TiFeNiAl [F4̄3m] by PBEsol => Debye temperature derived from elastic moduli 478.0 K
SrCaO₂ [R3̄m] by PBEsol => Debye temperature derived from elastic moduli 520.8 K
CrRu₂In [R3̄m] by SevenNet-l3i5 (machine-learned potential) (remark: not the ground state) => Debye temperature derived from elastic moduli 268.0 K
AlB2-type ScB2 [P6/mmm] by PBEsol => Debye temperature derived from elastic moduli 1120 K; vs experiment: Debye temperature = 550 K (calorimetric, low temperature, acoustic modes only convention, low-temperature heat capacity)
TiCu₂Ag [P4mm] by PBEsol => Debye temperature derived from elastic moduli 299.4 K
ScBS₃ [R3̄c] by PBEsol => Debye temperature derived from elastic moduli 439.4 K
tantalum diboride [Pmmn] by r2SCAN => Debye temperature derived from elastic moduli 595.3 K; vs experiment: TaB2 (P6/mmm): Debye temperature = 452 K (calorimetric, low temperature, acoustic modes only convention, low-temperature heat capacity)
CdMg3O4 [Cmmm] by BEEF-vdW => Debye temperature derived from elastic moduli 630.6 K
ScInN₂ [Pmm2] by PBEsol => Debye temperature derived from elastic moduli 608.8 K
CsK₂Br₃ [P3̄m1] by N12 => Debye temperature derived from elastic moduli 142.0 K
Ca₃ZnN₂O [P4/mmm] by LDA => Debye temperature derived from elastic moduli 567.4 K
Sc₂SiGeO₇ [Cm] by rigid-ion Morse (force field) => Debye temperature derived from elastic moduli 626.5 K
Ca₃BSbO₃ [P6₃/mmc] by PBEsol => Debye temperature derived from elastic moduli 445.2 K
Ca₃GeN₃ [R3̄] by PBEsol => Debye temperature derived from elastic moduli 515.4 K
LuScAl₂O₆ [R3] by MACE-MPA-0 (machine-learned potential) => Debye temperature derived from elastic moduli 605.2 K
In₂C₃N₆ [R32] by HSE06 => Debye temperature derived from elastic moduli 380.8 K
MgCdZn₂O₄ [P4̄2m] by PBEsol => Debye temperature derived from elastic moduli 353.3 K
MoNi2 [Cmcm] by PBEsol => Debye temperature derived from elastic moduli 459.8 K
HfTiW₆ [Cmmm] by PBEsol => Debye temperature derived from elastic moduli 290.1 K
TiSSe [Pnma] by PBEsol => Debye temperature derived from elastic moduli 233.6 K
WCuAl₂ [P4/mmm] by PBEsol => Debye temperature derived from elastic moduli 397.8 K
K₂LiYI₆ [R3] by PBEsol => Debye temperature derived from elastic moduli 113.6 K
Rb₂LuGaBrCl₅ [P1] by PET-OMAD-S (machine-learned potential) (remark: doubtful) => Debye temperature derived from elastic moduli 170.6 K
KGaSiS₄ [I4̄] by HSE06 => Debye temperature derived from elastic moduli 280.5 K